First-principles data

1. AlB2-type ZrB2 (P6/mmm): DFT (r2SCAN) temperature derivative of thermal pressure in the a direction at room temperature 3.5 MPa/K, temperature derivative of thermal pressure in the b direction at room temperature 3.5 MPa/K, thermal pressure coefficient along the c axis at room temperature 3.6 MPa/K